Computed values

| Crystal | Symmetry | Case | Functional | Remark | Result |
|---|---|---|---|---|---|
| Au4Cu4In | I4/m | (100) surface, 8.0 Å film | DFT (PBEsol) | - | E_surf 1.12 J/m2 |
| Sn₂GeSiO₈ | P2/m | - | DFT (PBEsol) | - | electron effective mass 0.23 mₑ |
| Zr₄IrPt | P4/mcc | - | optB88-vdW | - | calculated electronic band gap 0.00 eV |
| In₄Al₂PAs₅ | P3m1 | neutral V_As defect (site 2 of 5), 36-atom cell | mBEEF | - | largest on-site spin moment 0.065 μ_B |
| TiAu₂Al | Fm3̄m | Cu_Au defect, 1 in 16 | PET-OMat-S (machine-learned potential) | - | substitutional energy 0.41 eV |
| lanthanum lutetium oxide (LaLuO₃) | P3m1 | (112̄0) face, 3.7 Å film | r2SCAN meta-GGA | - | valence band maximum below the vacuum level 4.67 eV |
| Li2RaGeSe4 | I-42m | neutral Se vacancy, 32-atom cell, from the pure elements | HSE06 hybrid DFT | doubtful: it includes the strain energy of another functional's geometry | formation enthalpy 2.17 eV |
| lithium metathiogermanate (Li₂GeS₃) | Imm2 | - | DFT (PBEsol) | - | cell volume per atom 20.1 A^3/atom |
| CrIrCo₂ | Cmcm | - | DFT (PBEsol) | - | cell volume per atom 11.2 A^3/atom |
| TiNb(110) | Pm3̄m | 13.7 Å film | DFT-LDA | doubtful: it includes the strain energy of another functional's geometry | E_surf 2.24 J/m2 |
| NiPt(001) | I4₁/amd | 9.5 Å film | DFT-LDA | - | magnetic moment 0.41 μB/atom |
| TiMn₂Ga₅ | I4/mmm | - | MACE-MPA-0 (machine-learned potential) | without LO-TO splitting | highest Γ-point phonon frequency 231 cm⁻¹ |
| LuCu2Si2 | I4/mmm | - | r²SCAN-L | - | density of states within about 0.2 eV of the Fermi energy 0.202 states/eV per atom |
| Ti₄In₉Hg | Pm | close pair | DFT (PBEsol) | doubtful: the average over energy may be far from the value at the Fermi level itself, and can even change the other way | density of states within about 0.4 eV of the Fermi energy 0.714 states/eV per atom |
| SrHfCu₄Al₂ | P6̄m2 | - | r2SCAN meta-GGA | - | lattice parameter along the a axis 4.262 Å; unit-cell parameter c 8.994 Å |
| NbRhNi₄ | F4̄3m | neutral V_Ni defect, 24-atom cell, from the pure elements | mBEEF | doubtful: it includes the strain energy of another functional's geometry | formation enthalpy 1.61 eV |
| GaBNP(112̄0) | P3m1 | 4.8 Å film | PET-OMat-S (machine-learned potential) | - | E_surf 1.02 J/m2 |
| AgCuAsO₄ | I4̄ | Pb_Ag defect, 1 in 4 | MACE-MPA-0 (machine-learned potential) | - | substitutional energy -1.81 eV |
| Ca₂AgCu₃P₄ | P4̄m2 | Sb_P defect (site 3 of 3), 25% Sb | TASK | doubtful | refractive index at a wavelength of 589 nm 1.765 |
| wurtzite gallium phosphide | P6₃mc | Pd_Ga defect, 1 in 18 | DFT (PBEsol) | doubtful | substitutional energy 1.71 eV |
| Hf₂ZrRu₃Ge₂Si | Amm2 | - | HSE06 hybrid DFT | - | formation energy per atom -1.01 eV per atom |
| W₃MoSe₃Te₅ | P3m1 | vanadium at the W position (next to 6 Se), 1 in 9 | SOGGA11 | doubtful | cell spin magnetic moment 0.156 μ_B; largest on-site spin moment 0.073 μ_B |
| Zr2Nb2C3 | R-3m | (11-20) surface, 8.0 Å film | HSE06 hybrid DFT | - | work function φ 3.17 eV |
| Cd₂SeTe(100) | P4/nmm | 4.2 Å film | PBEsol+D3(BJ) | doubtful: it includes the strain energy of another functional's geometry | E_surf 0.60 J/m2 |
| Co₃Se₄O₁₀Cl₂ | C2/m | neutral V_O defect (site 2 of 3), 38-atom cell | PBE0 | - | calculated largest spacing between adjacent energy levels near the Fermi level 3.404 eV; calculated energy gap between occupied and unoccupied states 3.404 eV; cell spin magnetic moment 18 μ_B; largest on-site spin moment 2.697 μ_B |
| Ti2VNb2Cr2 | C2/m | - | r2SCAN meta-GGA | - | density of states within about 0.4 eV of the Fermi energy 1.278 states/eV per atom; energy of mixing ΔE_mix (reference states: Ti₃Nb₂Cr₂ and V₃Nb₂Cr₂, both in space group C2/m) 26.90 meV atom⁻¹ |
| La₅Pt₂Sn | Fmmm | Y_La defect (3-fold site), 1 in 20 | HSE12s | - | density of states within about 0.4 eV of the Fermi energy 0.795 states/eV per atom |
| Mn₂Fe₃Co | P3m1 | Zn_Co defect, 1 in 6 | r2SCAN meta-GGA | doubtful: the cells may be in different spin or electronic states, so their differences needn't come from the stated change | density of states within about 0.4 eV of the Fermi energy 0.829 states/eV per atom; spin polarization ratio near the Fermi energy 50.17 %; cell spin magnetic moment 65.96 μ_B; largest on-site spin moment 2.798 μ_B |
| LaYSbO₂ | I4mm | - | OFR2 | - | density of states within about 0.2 eV of the Fermi energy 0.160 states/eV per atom |
| Ti₂Pt₂GaSb | I4̄2d | - | DFT (PBEsol) | without LO-TO splitting | highest Γ-point phonon frequency 285 cm⁻¹ |
| MgCd₄S₅(100) | I4̄m2 | 4.1 Å film | mBEEF | doubtful: it includes the strain energy of another functional's geometry | E_surf 0.36 J/m2 |
| Sc₂S₂BrI | Pmm2 | atomically thin sheet, 2 layers | HSE06+D3 | - | cleaving energy 0.16 J/m2 |